## chalcopyrite cadmium tin diarsenide (No. 122), (001) in-plane biaxial strain of -1.5%
r2SCAN meta-GGA results
εzz (z normal to the (001) plane): 1.780 %